Formula, Space group, Case, Theory, Remark, Result
WO3, "P2_1/c, no. 14", "boron at the oxygen position, on the 4e site with 2 W neighbours at a mean 1.91 Å, with the pure elements as reservoirs", rev-vdW-DF2 with HSE06 band edges, a lower state may be missing; an unsure finite-size correction; not checked against measurements, formation energy for EF in the middle of the band gap -4.17 eV; equilibrium charge state for a mid-gap Fermi level 5 e
tetragonal BaTiO3, -, "zinc at the barium position, with the pure elements as reservoirs", r2SCAN with HSE06 band edges, the perfect host is probably unstable at 0 K; not checked against measurements, formation energy for EF in the middle of the band gap 5.14 eV; equilibrium charge state for a mid-gap Fermi level 0.00 e
ordered Ge0.25Si0.75, "P-4m2, no. 115", "vanadium at the germanium position, an ordered alloy, with the pure elements as reservoirs", DFT-HSE06, a hybrid suits this metal reservoir poorly; not checked against measurements, formation energy for EF in the middle of the band gap 1.97 eV; equilibrium charge state for a mid-gap Fermi level -1 e; formation energy in the 0 charge state with the Fermi level at the valence band maximum 2.33 eV; formation energy in the -1 charge state with the Fermi level at the valence band maximum 2.43 eV
alpha-Si3N4, "P31c, no. 159", "bismuth at the silicon position, on the 6c site with 4 N neighbours at a mean 1.74 Å, with the pure elements as reservoirs", DFT-HSE06, not checked against measurements, formation energy for EF in the middle of the band gap 7.36 eV; equilibrium charge state for a mid-gap Fermi level -1 e; formation energy in the +1 charge state with the Fermi level at the valence band maximum 6.12 eV; formation energy in the -1 charge state with the Fermi level at the valence band maximum 10.43 eV; formation energy in the -3 charge state with the Fermi level at the valence band maximum 21.14 eV
zinc-blende GeSi, F-43m, "Er on Si's site, with the pure elements as reservoirs", r2SCAN with HSE06 band edges, the guest's 4f shell is frozen; not checked against measurements, formation energy for EF in the middle of the band gap 1.77 eV; equilibrium charge state for a mid-gap Fermi level -1 e
rhombohedral YOF, -, "hafnium at the yttrium position, with the pure elements as reservoirs", r2SCAN with HSE06 band edges, not checked against measurements, formation energy for EF in the middle of the band gap 0.54 eV; equilibrium charge state for a mid-gap Fermi level 1 e
anatase (TiO2), -, "lithium at the titanium position, with the pure elements as reservoirs", r2SCAN with HSE06 band edges, not checked against measurements, formation energy for EF in the middle of the band gap 7.70 eV; equilibrium charge state for a mid-gap Fermi level -3 e
monoclinic ZrO2, P21/c, "interstitial W, with the pure elements as reservoirs", rev-vdW-DF2 with HSE06 band edges, a lower state may be missing; not checked against measurements, formation energy for EF in the middle of the band gap 3.71 eV; equilibrium charge state for a mid-gap Fermi level 3 e
1T-HfS2, "P-3m1, no. 164", "molybdenum interstitial, with the pure elements as reservoirs", r2SCAN+rVV10 with HSE06 band edges, a lower state may be missing; not checked against measurements, formation energy for EF in the middle of the band gap -0.16 eV; equilibrium charge state for a mid-gap Fermi level 2 e
rutile MgF2, -, "tin at the magnesium position, with the pure elements as reservoirs", r2SCAN with HSE06 band edges, not checked against measurements, formation energy for EF in the middle of the band gap 6.06 eV; equilibrium charge state for a mid-gap Fermi level 0.00 e
tetragonal HfO2, -, "erbium at the hafnium position, with the pure elements as reservoirs", r2SCAN with HSE06 band edges, the guest's 4f shell is frozen; not checked against measurements, formation energy for EF in the middle of the band gap 0.39 eV; equilibrium charge state for a mid-gap Fermi level -1 e
alpha-quartz SiO2, P3221, "Nb on Si's site, with the pure elements as reservoirs", r2SCAN with HSE06 band edges, not converged with the cell's size; not checked against measurements, formation energy for EF in the middle of the band gap 1.74 eV; equilibrium charge state for a mid-gap Fermi level 1 e
YAl3N4, Cm, "Cu on Y's site, an ordered alloy, with the pure elements as reservoirs", r2SCAN with HSE06 band edges, not checked against measurements, formation energy for EF in the middle of the band gap 4.30 eV; equilibrium charge state for a mid-gap Fermi level -1 e
2H-MoS2, P63/mmc, "Bi on S's site, with the pure elements as reservoirs", DFT-HSE06, not checked against measurements, formation energy for EF in the middle of the band gap 2.25 eV; equilibrium charge state for a mid-gap Fermi level -1 e; formation energy in the 0 charge state with the Fermi level at the valence band maximum 2.76 eV; formation energy in the -1 charge state with the Fermi level at the valence band maximum 2.97 eV
2H-MoSe2, -, "bromine at the selenium position, with the pure elements as reservoirs", r2SCAN+rVV10 with HSE06 band edges, not checked against measurements, formation energy for EF in the middle of the band gap 1.03 eV; equilibrium charge state for a mid-gap Fermi level 1 e
ceria (CeO2), Fm-3m, "Mo on Ce's site, with the pure elements as reservoirs", DFT-HSE06, a hybrid suits this metal reservoir poorly; not checked against measurements, formation energy for EF in the middle of the band gap 4.31 eV; equilibrium charge state for a mid-gap Fermi level 2 e; formation energy in the +2 charge state with the Fermi level at the valence band maximum 0.68 eV; formation energy in the +1 charge state with the Fermi level at the valence band maximum 3.73 eV; formation energy in the 0 charge state with the Fermi level at the valence band maximum 7.15 eV